Simulation summary

When an atomically thin sheet of NbSe₂ is calculated with SCAN, the WF is 5.66 eV. We ran revPBE on L12 FePt₃ and found that its DOS within ~0.2 eV of EF is 1.026 states/eV per atom, its mean carrier speed at the Fermi energy is 3.235 10⁵ m/s, its degree of spin polarisation around EF is -32.82 % and its maximum local spin moment is 3.252 μB. Experimentally, it has an ordered moment of 3.3 μB (Cu3Au type, for Fe, 0 K, saturation moment). When Ge₂SiN₄ (Cc, No. 9) (at 4 GPa) is calculated with PBE+D3(BJ), the calculated energy band gap is 2.81 eV. When an atomically thin sheet of BiSbSe₂Te (uniaxially strained by +4% along a shortest lattice vector) is calculated with GGA-PBEsol, the average nearest-neighbor distance is 2.872 Å, the geometric thickness (center to center of the outermost atoms) is 7.082 Å, the minimum first-shell distance around Te is 3.137 Å, the maximum distance from Te to its first-shell neighbors is 3.224 Å and the resulting in-plane strain in the transverse direction is -1.240 %. When CuCoTi₆ (P6̄m2, No. 187) is calculated with WC, the DOS within ~0.2 eV of EF is 1.376 states/eV per atom and the maximum local spin moment is 0.001 μB. We ran GGA-PBE on NbTaNa₂O₆ (P4/mmm, No. 123) ((001) plane strained biaxially by -4.5%, remaining dimensions unchanged) (remark: doubtful) and found that its CBM effective mass is 0.36 m0. When Ti₃ZrSi₂Ge₂ (Pm, No. 6) ((001)-plane biaxial strain: -1%) is calculated with r²SCAN, the DOS within ~0.2 eV of EF is 0.363 states/eV per atom, the strain energy per atom is 2.744 meV atom⁻¹ and the direction-averaged in-plane stress σip (positive for tension) is -2.637 GPa. When Al₅NbTi₂ (Pmm2, No. 25) ((100)-plane biaxial strain: -1%) is calculated with GGA-PBE, the DOS within ~0.2 eV of EF is 0.486 states/eV per atom, the strain energy per atom is 2.140 meV atom⁻¹ and the direction-averaged in-plane stress σip (positive for tension) is -1.980 GPa. When In2S3 (R-3m) (-1.5% biaxial strain in the (0001) plane) is calculated with HSE06@PBE, the calculated lowest direct band-gap energy E_dir is 1.693 eV. Measurements on unstrained In2S3 (β, I41/amd) find a smallest direct gap of 2.03 eV (300 K, optical). When ordered In₀.₅Ga₀.₅Sb (P3m1, No. 156) is calculated with PET-OMat-S (machine-learned potential), the Voigt–Reuss–Hill shear modulus is 20.87 GPa, the E_Hill is 53.10 GPa, the C11 is 68.28 GPa, the C12 is 27.69 GPa, the C13 is 19.12 GPa and the C33 is 80.80 GPa. We ran GGA-PBEsol on Al₃CuNiRu (Cmcm, No. 63) and found that its DOS within ~0.4 eV of EF is 0.449 states/eV per atom. We ran GGA-PBEsol on NiRu (P3m1, No. 156) and found that its theoretical density is 11.00 g/cm3, its average nearest-neighbor distance is 2.511 Å, its lattice constant a is 2.623 Å, its lattice parameter c is 16.19 Å and its average distance from the Ni site to its 12 nearest neighbors is 2.568 Å.